* (11-20)-oriented Sb5Sm3Ti surface in P63/mcm: DFT (PBEsol) work function Φ 3.64 eV